First-principles data

CGe2Si (Cm, No. 8) / r2SCAN / shortest distance from Si to its first shell of neighbours 1.929 Å / longest distance from Si to its first shell of neighbours 2.418 Å
GeBi2Se2Te2 (I-4m2) / PBE / volume 31.8 Å³ per atom
Ga2O4Pb (Cc, No. 9), -1.5% (001) biaxial strain / PBE (remark: doubtful) / mean electron effective mass 1.02 electron masses
RuIr3O8 (R-3), -0.8% biaxial strain in the (0001) plane / PBE (remark: doubtful) / density of states within about 0.4 eV of the Fermi level 0.598 states/eV per atom
alpha-trisilicon tetranitride, +0.8% (0001) biaxial strain / vdW-DF-cx (remark: doubtful: it includes the strain energy of another functional's geometry) / energy relative to the unstrained cell -2.455 meV/atom
wurtzite cadmium(II) selenide, -0.75% (0001) biaxial strain / SevenNet-0+D3(BJ) (machine-learned potential) (remark: without LO-TO splitting) / highest zone-center phonon frequency 182 cm⁻¹
AsSb3 (Cm, No. 8), -1% (100) biaxial strain / r2SCAN / density of states within about 0.2 eV of the Fermi level 0.077 states/eV per atom
InGa3O6 (Cm) / PBEsol (remark: doubtful: it includes the strain energy of another functional's geometry) / formation energy -1.75 eV per atom
O4RuV (Cmmm, No. 65) / LDA / density 6.215 g/cm³ / mean distance to the nearest neighbour 1.882 Å / lattice constant a 6.455 Å / lattice constant b 6.554 Å / lattice constant c 2.729 Å / mean distance from the V site to its 6 nearest neighbours 1.873 Å
B4N3As (P-6m2) / rev-vdW-DF2 / formation energy 0.18 eV per atom
ordered Hg0.2Zn0.8Se0.8Te0.2 (Imm2, No. 44), -1.2% (001) biaxial strain / Stillinger-Weber (force field) / volume 24.7 Å³ per atom
Al4Ni3 (C2/m, No. 12), +0.5% [010] uniaxial strain / LDA / density of states within about 0.2 eV of the Fermi level 0.485 states/eV per atom / energy relative to the unstrained cell 0.100 meV/atom / uniaxial stress, positive in tension 0.578 GPa